[r2SCAN ΔSCF on r2SCAN+rVV10 geometries] bare Ru(0001), surface Ru atom (bonded to 9 Ru, and to Ti of the adsorbate; level with the adsorbate-free surface's top heavy atom; one of 2 alike) beside the adsorbed product of the step Ti(NMe2)3* → Ti(NMe2)2* + NMe2* (earlier: Ti(NMe2)4 dissociates at its bond to NMe2), coverage 0.99 per nm² (remark: its lab check passed, but had no case like this; the product may have lower forms): core-level Ru 3d5/2 binding energy (from the Fermi level, calibrated to one measured line) = 279.57 eV, core-level Ru 3d5/2 binding-energy shift (relative to the substrate's own line) = -0.42 eV, initial-state part of the Ru 3d5/2 shift (relative to the substrate's own line) = -0.43 eV, final-state (screening) part of the Ru 3d5/2 shift (relative to the substrate's own line) = 0.01 eV